First-principles data

Al replacing Ti at the I2 fault, (0001) plane, in titanium [P6₃/mmc, hexagonal] was studied in r2SCAN meta-GGA (remark: this method probably overstates the magnetism), where its μ(Al) at the nearest site to the fault plane equals 0.00 μ_B.